Computed values

According to CCSD(T)//ωB97X-D3(BJ), the reaction RuOI(g) + e⁻ → RuI⁺(g) + O(g) + 2e⁻ (remark: not checked against measurements; some of this molecule's thresholds have a large triples correction; a ground state's spin is unsure) has a thermodynamic threshold (T = 0 K) of 12.56 eV.
At the r2SCAN level, an O atom (bonded to 2 In and 2 Zn; 3.91 Å from the defect) at interstitial H (charge +1; as a hydroxyl; nearest metals In at 2.4 Å, In at 2.7 Å, Zn at 2.8 Å, Ga at 2.8 Å and In at 2.9 Å) in amorphous InGaZnO4 (remark: such values missed their lab check; a learned potential made the glass) shows a ¹⁷O quadrupole coupling constant (C_Q) of 1.47 MHz and a quadrupole asymmetry parameter η of 0.24.
According to DD-r2SCAN, Se on the N site in beta-Si3N4 (space group P6_3/m, No. 176) (on the N site with 3 Si neighbours at a mean 1.74 Å, net spin 0 μB at charge -1 and 1 μB at charge -2, in a metastable form at charge -1) (remark: it has rearranged away from the named sites; one charge is never the lowest (negative U); such values missed their lab check) has a reorganization energy in charge state -1, from the optimized geometry of charge state -2 of 1.13 eV, a Huang–Rhys factor S for relaxation in charge state -1 from the geometry of charge state -2 of 44, an effective phonon energy ħΩ in charge state -1, along the -1/-2 configuration coordinate of 22 meV, a reorganization energy in charge state -2, from the optimized geometry of charge state -1 of 1.28 eV, a Huang–Rhys factor S for relaxation in charge state -2 from the geometry of charge state -1 of 46 and an effective phonon energy ħΩ in charge state -2, along the -1/-2 configuration coordinate of 24 meV.
At the r2SCAN-D4//ωB97X-D3(BJ) (ωB97X-V for some structures) level, the gas-phase reaction MoOF4 + C6H5OH → Mo(OC6H5)(OH)F4 (second reactant: a molecular model of a phenolic hydroxyl; surface modeled: an oxidised carbon mask, or a resist) (remark: not checked against measurements) shows an enthalpy of activation at 298 K (singlet pathway, from separated reactants) of 66.7 kJ/mol.
According to PBEsol on rescaled r2SCAN geometries, one H atom captured by the N monovacancy in VN (vanadium nitride) (space group P-6m2, No. 187) (H next to 6 V and 8 N, including the vacancy's formation, H taken from H2 gas, removed N referred to the pure element) (remark: not checked against measurements) has an energy of solution ΔE_sol (ZPE not included) of 3.75 eV and a ZPE-corrected solution energy (ZPE from r2SCAN) of 3.79 eV.
At the HSE06 level, near-interface trivalent silicon (two Si back bonds, one O back bond), Al2O3 on Si(001) (0.6 Å into the Si from interface 1, the upper (001) face of Si against Al2O3, total charge 0, reaction: Si• + HF → Si-F + H) (remark: one path at one site in one model; a route with other bond changes is lower; the released atom ends up bonded, not free; not checked against measurements) shows an energy of the transition state with respect to the neutral dangling bond plus free HF of 1.15 eV.
At the LAK + Boltzmann transport level, PdSi(010) (MnP structure type) with a single O atom adsorbed per surface supercell (137 Å² surface cell) (remark: the same calculation in r2SCAN missed its lab check on pure metals) shows a fraction of drift momentum lost in surface scattering, 1 - p (0 if specular) of 0.748, a resistivity increase due to surface scattering times film thickness, per surface, for thick films, averaged over the direction of current flow of 16.95 μΩ cm nm, a (ρ_film − ρ_0)·t/2 for a thick film with two identical surfaces, j ∥ [100] of 14.05 μΩ cm nm, a (ρ_film − ρ_0)·t/2 for a thick film with two identical surfaces, j ∥ [001] of 19.84 μΩ cm nm, a per-defect diffuse scattering cross section of 35.8 Å² and a defect-induced increase in the resistivity-thickness product, scaled to a defect density of 1 nm⁻² of 8.10 μΩ cm nm.
At the B2GP-PLYP-D3(BJ)//ωB97X-D3(BJ) level, the gas-phase dissociative ionization e⁻ + AlHMe → AlMe + H⁺ + 2 e⁻ (remark: not checked against measurements) shows a thermodynamic threshold (T = 0 K) of 15.52 eV.
According to HSE06 on r2SCAN geometries, interstitial Si at the core of the basal 30° Shockley partial dislocation with C core atoms in SiC (space group P6_3mc, No. 186) (4H polytype, Burgers vector 1/3⟨1-100⟩, line along ⟨11-20⟩, glide plane (0001), core structure: glide set, with its core atoms paired along the line, one defect per 12.3 Å of line) (remark: the same calculation in r2SCAN missed its lab check in Si; the core shifts or is rebuilt, so it depends on the defects' spacing) has a defect–dislocation binding energy at E_F = E_V + 0.46 eV, positive for attraction of 5.06 eV and a defect–dislocation binding energy at E_F = E_V + 2.39 eV, positive for attraction of 6.93 eV.
At the r2SCAN level, the O self-interstitial in rutile SnO2 (in its lowest form at each charge) (remark: the supercell may bias an open shell's anisotropy; not checked against measurements) shows a ∂E^f/∂ε_biax, (001) plane, tensile ε > 0, q = +1, E_F = VBM of -111 meV/%, a dE_f/dε for uniaxial stress ∥ [100] (ε > 0 in tension, q = +1, E_F = E_VBM, min. over orientations) of -24 meV/% and a maximum strain derivative of the defect formation energy over orientations, uniaxial tension along [100], charge state +1, Fermi level at the VBM of -20 meV/%.
According to rev-vdW-DF2, benzotriazole adsorbed on bare θ-TaN(0001), ending in Ta (coverage 1.12 per nm², intact) (remark: the surface is metastable, as it has a lower form) has a shortest N(adsorbate)-Ta(surface) bond length of 2.10 Å.
At the PBEsol ΔSCF on r2SCAN+rVV10 geometries level, a C atom (in a molecule with no bond to the surface; bonded to 2 H, O and C; C-O 1.43 Å, C-C 1.51 Å; one of 2 alike) of intact adsorbed (3-aminopropyl)triethoxysilane on amorphous SiO2 bearing 4.1 OH groups per square nanometer (coverage 0.69 per nm²) (remark: its lab check passed, but had no case like this; one small patch, and a learned potential made the glass; the surface is metastable, as it has a lower form) shows a C 1s BE (vs. E_vac of the adsorbate-free surface, one-point calibration to experiment) of 292.42 eV.
At the rev-vdW-DF2 level, Ti(CH3C(CH3)O) adsorbed on Al-terminated γ-TiAl(110) shows a shortest Ti-Ti bond length at the adsorbate/surface interface of 2.46 Å, a shortest adsorbate-to-substrate Ti–Al bond distance of 2.66 Å, a shortest adsorbate-to-substrate C–Al bond distance of 2.32 Å, a shortest adsorbate-to-substrate O–Al bond distance of 1.94 Å, a largest Ti-C bond length inside the adsorbate of 2.54 Å and a d_max(C-C) within the adsorbate of 1.53 Å.
At the transition-state theory on r2SCAN+rVV10 level, the reaction [C4H10O3Si]H* + Ru(EtCp)2 → [C4H10O3Si]Ru(EtCp)* + EtCpH (Ru(EtCp)2 = bis(ethylcyclopentadienyl)ruthenium) at a full inhibitor layer of butyltrihydroxysilane (bound by Si(nBu)(OH)3 → SiC4H11O3* + ½ H2; 5.6 per nm²), less one molecule per cell, on clean TiN(100) surface (1.78 nm² cell, gas at 10 Pa) (remark: not checked against measurements; from a constrained structure, not a true saddle; the final products' energy is unknown; with estimated vibrations) shows a log10 of the site-normalized net reaction rate in s⁻¹ at 150 °C, with competing channels neglected of -64.8, a log10 of the site-normalized net reaction rate in s⁻¹ at 250 °C, with competing channels neglected of -52.6 and a log10 of the site-normalized net reaction rate in s⁻¹ at 350 °C, with competing channels neglected of -44.3.
At the r2SCAN level, S on O's site in HfZrO4 (space group Pc) (polar orthorhombic phase, Hf and Zr in alternate (001) planes, charge +2, on the O site with 2 Hf at 2.04 to 2.13 Å and 1 Zr at 2.17 Å) (remark: such values missed their lab check, which had only other elements) shows a Zr 3d E_B(defective) − E_B(pristine) in the initial-state picture for an atom 2.5 Å from the defect centre of 0.11 eV and a Zr 3d E_B(defective) − E_B(pristine) in the initial-state picture for an atom 3.1 Å from the defect centre of 0.37 eV.
At the r2SCAN+rVV10 level, an isolated slab with 5 metal-atom layers built from bulk P21/c ZrO2 in the (-111) orientation (at -1.5% biaxial strain, bare) (remark: not checked against measurements) shows an avg. bond length of surface O (CN = 2) of 1.97 Å, an average Bader charge on surface O atoms bonded to 2 cations of -1.21 e, an avg. bond length of surface O (CN = 3) of 2.13 Å, an average Bader charge on surface O atoms bonded to 3 cations of -1.33 e, an avg. bond length of surface O (CN = 4) of 2.19 Å and an average Bader charge on surface O atoms bonded to 4 cations of -1.36 e.
According to transition-state theory on rev-vdW-DF2//r2SCAN+rVV10, tricarbonyl(trimethylenemethane)ruthenium adsorbed on a full inhibitor layer of benzaldehyde (bound by benzaldehyde → C7H5O* + ½ H2; 2.5 per nm²), less one molecule per cell, on pristine Ru(0001) (1.57 nm² cell) (remark: not checked against measurements; it binds more strongly between the inhibitors; with estimated vibrations) has a k_B T² d ln k_des/dT for molecular desorption at 250 °C of 0.54 eV, a log10 of the rate coefficient for molecular desorption in s⁻¹ at 150 °C of 11.1 and a log10 of the rate coefficient for molecular desorption in s⁻¹ at 250 °C of 12.4.
At the BEEF-vdW on rev-vdW-DF2 geometries level, an ordered monolayer of the sulfonic acid C18H38O3S (R-SO3H → RSO3* + H*, R = octadecyl, H* on a surface anion) on bare (101) surface of anatase TiO2 (5.17 molecules per nm², 2 per cell) (remark: not checked against measurements) shows an average reaction energy per adsorbate (uncoated surface and gas as reference, negative = favourable) of -2.08 eV.
According to r2SCAN, one extra Al atom in carbon-doped silicon oxide (SiCOH) with a 1:3 methyl-to-Si ratio (charge +2, Fermi level at mid-gap, mean over cells' lowest sites) (remark: not checked against measurements; the glass is a bond-switching model) has an E_sol (ref. bulk Al) of 3.25 eV and a solution energy relative to an isolated Al atom of -0.33 eV.
At the CCSD(T)//ωB97X-D3(BJ) level, the gas-phase dissociative electron attachment e⁻ + Te(NMe2) → Te⁻ + NMe2 (remark: not checked against measurements) shows a thermodynamic threshold (T = 0 K) of -0.02 eV.
According to r2SCAN+rVV10, a 3-atom Ru cluster on the bare GaN(10-10) surface (lowest flat-lying form) (remark: the flat form isn't level) has a shortest Ru-Ru bond length in the cluster of 2.31 Å, a nearest-neighbor distance to a surface N atom of 2.11 Å, a Σq_Bader over the cluster atoms of 0.40 e, a sum of the Hirshfeld spin moments of the cluster atoms of 5.9 μ_B and a cluster/support interaction energy with the isolated cluster kept at its adsorbed geometry (positive for attraction) of 5.89 eV.
According to PBEsol, Hf-substituted anatase TiO2 (1 Hf on Ti sites per 8 formula units) ((001) film at +2% biaxial strain, space group P2, the ideal anatase cell's axes a ≤ b, single domain at 0 K and fixed strain) (remark: the same calculation in r2SCAN+rVV10 missed its lab check; the cell is polar, so this may be a frozen ferroelectric's response) has a smallest principal value of the zero-frequency dielectric tensor of 29.7, a principal static dielectric constant ε_2 (ε_1 ≤ ε_2 ≤ ε_3) of 88.6 and a largest principal zero-frequency dielectric constant of 108.
According to scalar-relativistic r2SCAN, an isolated pair of neutral Xe and Hf atoms (lowest electronic state found, spin-unrestricted) has a ⟨S²⟩(R = 0.9 Å) of 0.00, a ⟨S²⟩(R = 1 Å) of 0.00, a ⟨S²⟩(R = 1.1 Å) of 0.00, a ⟨S²⟩(R = 1.2 Å) of 0.00, a ⟨S²⟩(R = 1.3 Å) of 2.01 and a ⟨S²⟩(R = 1.4 Å) of 6.02.
At the r2SCAN+rVV10 level, planar layered-hexagonal ZnO, constrained flat (stress-free) shows a volume per cation of 22.41 Å³ and a lattice parameter ratio c/a of 1.303.